Calculated properties

When AgYIn2I6 (R3) is calculated with GGA-PBEsol, the ΔEf is -0.93 eV per atom. When monoclinic YNbO4 (under +2.25% shear between [100] and [010]) is calculated with r²SCAN, the harmonic mean of the directional hole effective masses is 1.829 m_0, the total energy per atom referenced to zero strain is 1.128 meV per atom and the tangential stress is 1.269 GPa.